Simulation summary

| formula | symmetry | case | functional | remark | result |
|---|---|---|---|---|---|
| Ti$_{6}$C$_{3}$N$_{2}$ | No. 12 | (010)-plane biaxial strain: -2% | SevenNet-l3i5 (machine-learned potential) | - | volume 11 Å³ per atom |
| Mg2Ge2P3As | Pm | -1% uniaxial strain along [001] | r2SCAN | - | calculated band gap 0.0 eV |
| CsBr$_{3}$ | No. 166 | - | r2SCAN | - | volume 59 Å³ per atom |
| Nb$_{2}$ZrSi$_{2}$C$_{5}$ | No. 156 | P3m1-type order, 30% pairs of dissimilar atoms | HSE06 | - | calculated band gap 0.0 eV |
| BaIrF6 | R-3m | - | PBEsol | - | density of states within about 0.2 eV of the Fermi level 0.933 states/eV per atom; spin polarisation near the Fermi level -97.89 %; largest spin moment on one atom 0.687 μB |
| Na$_{3}$SeO$_{4}$F | No. 140 | - | r2SCAN | doubtful | hole mass (harmonic mean over directions) 2.385 m_e |
| AlInPAs | No. 156 | - | BLYP | - | volume 26 Å³ per atom |
| BiSbSe$_{3}$ | No. 11 | - | r2SCAN | doubtful | hole mass (harmonic mean over directions) 0.433 m_e |
| Ta$_{4}$P$_{5}$ | No. 87 | - | r2SCAN | - | formation energy -0.6 eV per atom |
| WSn2Se6 | P-6m2 | - | TM | - | density of states within about 0.2 eV of the Fermi level 0.212 states/eV per atom |
| SnFeLaBaO$_{6}$ | No. 7 | - | PET-OMat-S (machine-learned potential) | not the ground state | volume 14 Å³ per atom |
| TaZrScO$_{6}$ | No. 102 | shear strain of +1.5% between the [001] and [110] directions | r2SCAN | - | calculated band gap 3.8 eV |